Computed values

Compound	System	Theory	Remark	Result
Cl/Ge(111) at a coverage of one Cl on every top-layer Ge atom	etch step (*Ge)3GeCl + H2O(g) + H2O(g) → (*Ge)3Ge(OH) + HCl(g) + H2O(g) (H2O replacing Cl, with a second H2O as the proton's relay), 1.25 nm² surface cell	transition-state theory on HSE06-D3(BJ)//r2SCAN+rVV10 with a CCSD(T) cluster correction	r2SCAN+rVV10 missed its lab check on barriers; a lower path may exist; the products lie above the transition state	log10 of the forward rate constant (s⁻¹) at 25 °C, starting from the adsorbed reactant -5.7; log10 of the forward rate constant (s⁻¹) at 250 °C, starting from the adsorbed reactant 0.5; log10 of the forward rate constant (s⁻¹) at 600 °C, starting from the adsorbed reactant 3.7
otherwise H-saturated Si(001)(2×1) containing rebonded SB steps	reaction Ge2H6(g) → Ge2H5* + H* (dissociative adsorption) at two neighbouring rebonded atoms at a step's foot (bare Si and bare Si), 4.73 nm² surface cell	transition-state theory on HSE06-D3(BJ)//r2SCAN+rVV10	r2SCAN+rVV10 missed its lab check on barriers; the saddle may be that of another motion	base-10 logarithm of the rate constant (s⁻¹) at 1000 °C, with the adsorbed state as the initial state 11.8
hydroxylated α-Al2O3(0001), with 5.1 terminal OH and 5.1 bridging OH per nm²	reaction O-H* + HfCl4 → O-HfCl3* + HCl (first ligand exchange), 1.37 nm² supercell	transition-state theory on rev-vdW-DF2//r2SCAN+rVV10	r2SCAN+rVV10 missed its lab check on barriers; a higher saddle may lie on the way; other bonds change too	log_10 k(100 °C) for barrier crossing by the adsorbed reactant (k in s⁻¹) -5.5; log_10 k(200 °C) for barrier crossing by the adsorbed reactant (k in s⁻¹) -1.8; log_10 k(300 °C) for barrier crossing by the adsorbed reactant (k in s⁻¹) 0.6; log_10 k(400 °C) for barrier crossing by the adsorbed reactant (k in s⁻¹) 2.3
hydroxylated α-cristobalite SiO2(101) with 4.9 single silanols per nm²	reaction O-AlEt2* → O-AlHEt* + CH2=CH2 (β-hydride elimination; following O-H* + AlEt3 → O-AlEt2* + C2H6; the grafted Al is bonded to one O and one OH of the surface), 1.63 nm² surface cell	transition-state theory on r2SCAN+rVV10	not checked against measurements	log10 of the rate constant in s⁻¹ at 100 °C -12.3; log10 of the rate constant in s⁻¹ at 200 °C -6.9; log10 of the rate constant in s⁻¹ at 300 °C -3.3; log10 of the rate constant in s⁻¹ at 400 °C -0.8
adsorbate-free AlN(10-10)	reaction Ga (adatom) + Al (top layer) → Ga (top layer) + Al (adatom) (an adatom's exchange into the top layer), 1.23 nm² surface cell	transition-state theory on RPBE//r2SCAN+rVV10	not checked against measurements	log10 of the rate constant in s⁻¹ at 1100 °C 3.6; log10 of the rate constant in s⁻¹ at 1350 °C 4.9; log10 of the rate constant in s⁻¹ at 1600 °C 5.9
otherwise H-saturated Si(110)	reaction I* + H* → HI(g) (recombinative desorption) at two bonded surface atoms (Ge-I and Ge-H), 1.25 nm² surface cell	transition-state theory on rev-vdW-DF2//r2SCAN+rVV10	r2SCAN+rVV10 missed its lab check on barriers; the products lie above the transition state	log10 of the rate constant in s⁻¹ at 400 °C 0.7; log10 of the rate constant in s⁻¹ at 600 °C 3.6; log10 of the rate constant in s⁻¹ at 800 °C 5.5; log10 of the rate constant in s⁻¹ at 1000 °C 6.8
GaN(10-10), with one F on each top Ga and one H on each top N	etch step *GaF + *N + HF(g) + H2O(g) → *GaF-F + *N-H + H2O(g) (HF splitting its H-F bond over GaF and N, with H2O as the proton's relay), 0.99 nm² surface cell	transition-state theory on r2SCAN+rVV10	not checked against measurements	base-10 logarithm of the forward rate constant in s⁻¹ at 25 °C, with the adsorbed state as the initial state -24.7; base-10 logarithm of the forward rate constant in s⁻¹ at 250 °C, with the adsorbed state as the initial state -9.4; base-10 logarithm of the forward rate constant in s⁻¹ at 600 °C, with the adsorbed state as the initial state -1.3
(10-10)-oriented AlN functionalized with a single NH2 at every surface Al site and a single H at every surface N site	reaction N-AlMeCl* + NH2 → N-AlCl(CH2)* + NH3 (hydrogen abstraction by a radical; following N-H* + AlMe2Cl → N-AlMeCl* + CH4; the grafted Al is bonded to one N and one NH2 of the surface), 0.93 nm² supercell	transition-state theory on r2SCAN+rVV10	not checked against measurements	log_10 k(300 °C) for barrier crossing by the adsorbed reactant (k in s⁻¹) 10.4; log_10 k(400 °C) for barrier crossing by the adsorbed reactant (k in s⁻¹) 10.5
Al(111) with a terrace Cl coverage of 5.4 nm⁻²	etch step *AlCl2 + *Cl → AlCl3(g) (the Al is an adatom, and takes Cl from the terrace), 1.10 nm² surface cell	transition-state theory on r2SCAN+rVV10	not checked against measurements; the products lie above the transition state	log10 of the rate constant for crossing the barrier (in s⁻¹) at 25 °C 9.6; log10 of the rate constant for crossing the barrier (in s⁻¹) at 250 °C 10.8; log10 of the rate constant for crossing the barrier (in s⁻¹) at 600 °C 11.4
bare Ir(111) surface	reaction OMe* + H* → MeOH (ligand's removal by adsorbed hydrogen; following MeOH → OMe* + H*), 1.02 nm² surface cell	transition-state theory on r2SCAN+rVV10	not checked against measurements	base-10 logarithm of the rate constant (s⁻¹) at 100 °C, with the start of the path as the reference state 6.6; base-10 logarithm of the rate constant (s⁻¹) at 200 °C, with the start of the path as the reference state 8.0; base-10 logarithm of the rate constant (s⁻¹) at 300 °C, with the start of the path as the reference state 8.8; base-10 logarithm of the rate constant (s⁻¹) at 400 °C, with the start of the path as the reference state 9.4
bare Co(0001) surface	reaction Cl* + SiMe3* → SiMe3Cl (ligand's removal by a reducing agent's fragment; following SiMe3Cl → SiMe3* + Cl*; the grafted Si is bonded to three Co of the surface), 0.84 nm² surface cell	transition-state theory on r2SCAN+rVV10	not checked against measurements; the products lie above the transition state	log10 of the rate constant in s⁻¹ at 100 °C -8.5; log10 of the rate constant in s⁻¹ at 200 °C -4.0; log10 of the rate constant in s⁻¹ at 300 °C -1.1; log10 of the rate constant in s⁻¹ at 400 °C 0.9
Ru(0001) with a terrace F coverage of 1.0 nm⁻²	etch step *Ru + *F → RuF(g) (the Ru is an adatom, and takes F from the terrace), 1.01 nm² surface cell	transition-state theory on r2SCAN+rVV10	not checked against measurements; the products lie above the transition state; the saddle may be that of another motion	log10 of the rate constant for crossing the barrier (in s⁻¹) at 25 °C 9.4; log10 of the rate constant for crossing the barrier (in s⁻¹) at 250 °C 10.9; log10 of the rate constant for crossing the barrier (in s⁻¹) at 600 °C 11.6